Simulation summary

crystal	symmetry	theory	formation energy [eV/atom]	expt.
cubic silver molybdate (Ag2MoO4)	Fd-3m	r2SCAN+rVV10	-1.32	formation enthalpy = -840.6 kJ/mol (298.15 K)
trigonal Ga2Nb3HS6	P-3c1	r²SCAN	-0.94	-
trigonal MgAl2CS2	P-3m1	r2SCAN+rVV10	-0.74	-
monoclinic Li6CoAs8O24	C2	r2SCAN+U	-1.68	-
CsRbPdGe2	C2	r2SCAN+rVV10	-0.22	-
Pt2Au3	R-3m	r²SCAN	0.03	-
trigonal molybdenum zinc carbide Mo2Zn2C	P-3m1	r2SCAN+rVV10	-0.02	-
rhombohedral magnesium beryllium nitride MgBe6N4	R-3m	r²SCAN	-0.84	-